Simulation summary

At the r²SCAN+rVV10 level, adsorbed H$_2$O$_2$ on bare Pd(111) (coverage 0.95 per nm², reacted: split into 2 × OH (on Pd), 1 O-O bond opened) (remark: this method missed its lab check; other products may be lower) shows an energy of reactive adsorption from the gas phase, negative for exothermic adsorption of -2.86 eV.
According to DD-PBE0 on HSE06 geometries, a Zn$_{\mathrm{Sn}}$ center in rutile tin(IV) oxide [P4$_2$/mnm] (charge +1, spin 3/2, about Cs symmetry, nucleus: Sn with 6 O at 2.06 to 2.09 Å, 4.24 Å from the atom with the most spin, mean of 2 alike) (remark: a lower, rearranged state exists; the isotropic part lacks core polarization) has an a$_{iso}$(¹¹⁹Sn) of 7.70 MHz and an anisotropic ¹¹⁹Sn hyperfine coupling constant b (A∥ = a + 2b) of -0.41 MHz.
According to DD-r²SCAN, the Bi$_{\mathrm{Si}}$–N$_{\mathrm{i}}$ center in elemental silicon (energetically preferred configuration in each charge state) has a relaxation volume (charge state +1, electron reservoir at the VBM) of 22.3 Å³, a relaxation volume at charge +1, Fermi level at the bottom of the conduction band of 19.6 Å³, a (dE_f/dε_∥)_min over orientations, (001) biaxial strain, tension positive, q = +1, E$_F$ = E$_{VBM}$ of -242 meV/%, an upper bound over defect orientations of the formation energy change per unit tensile biaxial strain in the (001) plane, charge +1, Fermi level at VBM of -41 meV/%, a strain sensitivity of the defect formation energy under [110] uniaxial tensile stress, signed minimum over orientations (q = +1, Fermi level at VBM) of -136 meV/% and a maximum strain derivative of the defect formation energy over orientations, uniaxial tension along [110], charge state +1, Fermi level at the VBM of 15 meV/%.
At the PBEsol on HSE06 geometries level, a Ti$_{\mathrm{C}}$ center in diamond (carbon) (charge +1, spin 1/2, about C1 symmetry, nucleus: C with 4 C at 1.52 to 1.55 Å, 3.91 Å from the atom with the most spin) shows a ¹³C Fermi contact term a of 1.64 MHz, a dipolar part of the ¹³C hyperfine interaction, (A∥ − A$_{iso}$)/2 of 2.09 MHz and a spin density integrated over the atom's Voronoi cell of 0.013 electrons.
At the r²SCAN molecular dynamics level, the recoil ejection of F from the surface of fluorinated anatase TiO2(101), with 5.2 terminal F and 5.2 bridging F per nm² (one trajectory with 6.392 eV imparted along the outward normal to the topmost atom, F, held to the surface by 1 F-Ti bond, 1.16 nm² surface cell at 0 K) shows a mag. moment on the F (atomic spheres, 7.02 fs) of 0.00 μB, a mag. moment on the F (atomic spheres, 15.72 fs) of 0.00 μB, a mag. moment on the F (atomic spheres, 27.25 fs) of 0.32 μB, a mag. moment on the F (atomic spheres, 39.7 fs) of 0.48 μB and a mag. moment on the F (atomic spheres, 57.43 fs) of 0.61 μB.
According to harmonic transition-state theory on rev-vdW-DF2, the reaction Rh(Cp)* + O* → Rh* + cyclo[CH(O)CHCHCHCH]* on Rh(100) (remark: this method missed its lab check on barriers) has a log10 of the forward rate coefficient in s⁻¹ per surface site at 200 °C, for unit coverages of the reactants of -7.0, a log10 of the forward rate coefficient in s⁻¹ per surface site at 300 °C, for unit coverages of the reactants of -3.8, a log10 of the forward rate coefficient in s⁻¹ per surface site at 400 °C, for unit coverages of the reactants of -1.5 and a log10 k$_b$ (s⁻¹ per site, unit coverages) at 300 °C of 1.5.
At the r²SCAN+rVV10 level, a surface Cu atom (bonded to H and 9 Cu, and to Sb of the adsorbate; 0.1 Å above the adsorbate-free surface's top heavy atom; one of 2 alike) beside reacted SbH3 (split into H2Sb (on Cu) and H (on Cu)) on bare (111)-oriented copper surface (surface coverage 1.14 nm⁻²) (remark: other products may be lower) shows a d(Cu–H) of 1.71 angstrom, a min. Cu-Cu bond distance of 2.49 angstrom, an upper end of the Cu–Cu bond-length range of 2.62 angstrom and a r(Cu_surf–Sb_ads) of 2.71 angstrom.
At the r²SCAN on r²SCAN+rVV10 geometries level, a surface O atom (bonded to Si, and to Si of the adsorbate; 0.8 Å below the adsorbate-free surface's top heavy atom) beside reacted SiCl4 (split into Cl3Si (on O) and CH3Cl (with CH3 from the slab, with no bond to the surface)) on α-cristobalite SiO2(101) with 4.9 OCH3 per nm² (coverage 0.61 per nm²) (remark: other products may be lower) shows a Bader atomic charge q(O) in the electronic ground state of -1.61 e and a Q$_{Bader}$ of O (final state, incl. core-hole charge) of -0.91 e.
At the HISS level, the Be$_{\mathrm{Al}}$–V$_{\mathrm{N}}$ center in aluminium nitride (total magnetic moment 1 μB for q = +1 and 0 μB for q = 0) (remark: such values missed their lab check) shows a 0 K emission peak width (FWHM) for capture of a CBM electron by the +1 charge state of 0.59 eV and a free-to-bound emission linewidth at 0 K (hole capture in charge state 0) of 0.58 eV.
According to rev-vdW-DF2, the reaction AlH3(N(CH3)3)* → AlH2(N(CH3)3)* + H* on Ir(111) precovered with 3.1 acac per nm² (1.61 nm² cell, acac: acetylacetonate) (remark: this method missed its lab check on clean surfaces' barriers; the layer has a lower arrangement that the search missed; the layer rearranges into a higher form than its reference, and a lower one may exist; the search may have missed a lower arrangement of the layer; the clean surface's cell may differ in width) has a difference in gas-referenced transition-state energy between the covered and clean surfaces (covered − clean) of 1.13 eV.
At the ωB97M-V on a saddle from the learned potential OrbMol-v2 level, the gas-phase oxidative addition TaHCp2 + GeH4 → TaH2(GeH3)Cp2 (remark: not checked against measurements; DFT didn't confirm this saddle; strong spin-orbit coupling is left out) shows a transition-state electronic energy relative to the separated reactants, triplet path, step 2 of 2 of 146.2 kJ/mol.
According to optB88-vdW//rev-vdW-DF2, the loss of one H atom from adsorbed SiHI to the Co/Si-terminated CoSi$_2$(110) surface, leaving SiI* and H* (remark: not checked against measurements) has an energy of reaction with all species adsorbed separately of -0.26 eV.
At the LAK ΔSCF on r²SCAN geometries level, an O atom (of a hydroxyl; neighbours Ga at 1.86 Å (which has 4 O), In at 2.26 Å (5 O); H at 0.986 Å; 0.99 Å from the defect) at interstitial H (charge -1; as a hydroxyl; nearest metals Ga at 2.4 Å, In at 2.7 Å, Ga at 2.8 Å, Ga at 3.1 Å and Ga at 3.2 Å) in amorphous indium gallium oxide with an atomic In:Ga ratio of 1:2 (remark: a learned potential made the glass; metals trap two of the electrons, and in HSE06 such forms are almost never as stable as charge +1; includes a lasting rearrangement of the glass; without the cell's charged background, about 0.2 eV higher per unit of positive charge) shows an O 1s XPS binding energy shift vs. the mean over O atoms in the defect-free film of 0.76 eV.
According to r²SCAN+rVV10, wurtzite Al$_{0.67}$Sc$_{0.33}$N co-doped with Zn (2.08% of cation sites) and Ti (2.08% of cation sites) (σ = 0, Al$_{30}$Sc$_{16}$TiZnN$_{48}$ SQS (one configuration), homogeneous P reversal, wurtzite → h-BN-like → inverted wurtzite) has an average volume per cation in the transition-state structure of 22.15 Å³, a c/a at the transition state of 1.297 and a theoretical bandgap energy (at the transition state) of 1.99 eV.
According to rev-vdW-DF2 on r²SCAN+rVV10 geometries, the reaction Sn-O + HF → Sn-F + H-O of one molecule with one Sn-O bond in ZnSnO$_3$ (amorphous) (single 2.05 Å bond picked for low TS energy, attacked Sn 6-fold coordinated by O, leaving O 3-fold coordinated by Sn with its other bonds at 109° and 144° to this one) (remark: barely checked against measurements; a learned potential made the glass; probably about 0.2 eV too low, to judge by coupled cluster on molecules; the search is unsure in glasses with a metal; the attacked bond doesn't fully break) has an E$_a$ (from the molecule's lowest state next to the bond) of 0.26 eV.
According to HSE06//r²SCAN+rVV10, GaN(0001), with NH2 on three in four of the top Ga atoms and NH3 on the rest, after replacing 8.6 NH2 per nm² by Br (1.05 nm² cell) (remark: a rebuilt layer, which a real surface needn't reach; the polar slab has an unscreened field) has a valence band maximum of the slab's upper half relative to vacuum of -7.26 eV and a lowest unoccupied state in the upper half of the slab, referenced to the vacuum level of -4.27 eV.
According to r²SCAN+rVV10, Cd/1H-MoSe$_2$ monolayer with one upper-face Se monovacancy (one Cd atom, no substrate) (remark: not checked against measurements) has a through-layer migration barrier for an atom landing on the upper face, relative to its landing site of 4.89 eV and a penetration barrier from below, relative to the landing site of 4.13 eV.
According to HSE06 on r²SCAN geometries, a metal with a share of the trapped electrons at interstitial H (charge -1; with two electrons trapped on metals) in amorphous gallium zinc oxide with an atomic Ga:Zn ratio of 2:1 (remark: such values missed their lab check; a learned potential made the glass; some sites may ionize in a larger cell; some sites aren't minima in HSE06; most sites include a lasting rearrangement of the glass) has a ⁶⁷Zn nuclear quadrupole coupling constant C_Q (mean absolute value, 21 sites with Zn in that position) of 24.6 MHz, a smallest absolute ⁶⁷Zn quadrupole coupling constant C_Q among 21 sites occupied by Zn of 12.0 MHz, a maximum absolute nuclear quadrupole coupling constant C_Q of zinc-67 among 21 sites where that atom is zinc of 45.4 MHz, a spread (1 s.d.) in the absolute value of the nuclear quadrupole coupling constant C_Q of ⁶⁷Zn among 21 sites where the atom is zinc of 10.2 MHz, a site-averaged ⁶⁷Zn quadrupolar coupling magnitude abs(C_Q) over 3 sites bonded to 2 O of 38.8 MHz and a site-averaged ⁶⁷Zn quadrupolar coupling magnitude abs(C_Q) over 18 sites bonded to 3 O of 22.2 MHz.
According to LAK on r²SCAN geometries, a Zn atom (bonded to 4 O; 3.13 Å from the defect) at an O vacancy holding one H (charge -1; as H on metal; the missing O was bonded to 2 In and 1 Ga; nearest metals Ga at 2.0 Å, In at 2.4 Å, In at 2.4 Å, Zn at 3.1 Å and Ga at 3.1 Å) in amorphous 2:1:3 indium-gallium-zinc oxide (remark: such values missed their lab check; a learned potential made the glass; it may ionize in a larger cell; metals trap two of the electrons, and in HSE06 such forms are almost never as stable as charge +1; includes a lasting rearrangement of the glass) has a ⁶⁷Zn quadrupole coupling constant (C_Q) of 26.3 MHz.
According to r²SCAN+rVV10, Ge(110) with a full top-site H termination (one H per top Ge atom) after adsorbing 8.8 H per nm² (periodic surface cell, 1.36 nm² in area) (remark: a rebuilt layer, which a real surface needn't reach) has an initial mean Bader charge on lifted surface Ge with 1 bonds to added H of 0.31 e and a mean Bader charge after the modification, lifted surface Ge bonded to 1 H of the added atoms of 0.98 e.
At the optB88-vdW//rev-vdW-DF2 level, SiH$_3$SiHSiH$_3$ on CoSi(100) (Co/Si termination) precovered by N,N′-dimethylacetamidinate at 3.2 per nm² (1.56 nm² cell, Me-amd: N,N'-dimethylacetamidinate) (remark: the same calculation in rev-vdW-DF2 missed its lab check on clean surfaces; the layer has a lower arrangement that the search missed; the clean surface's cell may differ in width) shows a change in E$_{ads}$ with respect to the pristine surface (positive = less strongly bound) of 3.33 eV.
According to r²SCAN, an O atom (of a hydroxyl; neighbours Zn at 2.06 Å (which has 4 O), Ga at 2.07 Å (6 O), In at 2.50 Å (4 O); H at 0.971 Å; 0.97 Å from the defect) at interstitial H (charge -1; as a hydroxyl; nearest metals Ga at 2.4 Å, Zn at 2.5 Å, In at 2.6 Å, Zn at 2.8 Å and Zn at 2.8 Å) in amorphous 1:3:2 indium-gallium-zinc oxide (remark: such values missed their lab check; a learned potential made the glass; metals trap two of the electrons, and in HSE06 such forms are almost never as stable as charge +1) has a nuclear quadrupole coupling constant C_Q of ¹⁷O of -6.16 MHz and a η (EFG) of 0.58.
According to PBEsol on HSE06 geometries, Ta on Hf's site next to interstitial H in HfO2 [Pca21] (charge -1, spin 1/2, about C1 symmetry, nucleus: Hf with 7 O at 2.06 to 2.25 Å, 3.67 Å from the atom with the most spin) (remark: hardly checked against measurements for such a metal; the electron may be partly the host's own; the isotropic part lacks core polarization) has an isotropic component of the ¹⁷⁷Hf hyperfine tensor of 6.05 MHz and an axial part (A∥ − A$_{iso}$)/2 of the ¹⁷⁷Hf hyperfine tensor of 0.47 MHz.
At the PBEsol on r²SCAN geometries level, Sn at an Zr site in a-Ru$_{50}$Zr$_{50}$ (averaged over sites) (remark: the same calculation in r2SCAN missed its lab check; a learned potential made the glass; only 1 site gave a value; sites were chosen for an easy hop of the host's atom) shows a vacancy-hop activation energy relative to Zr self-diffusion (migration barrier difference minus binding energy) of -0.18 eV.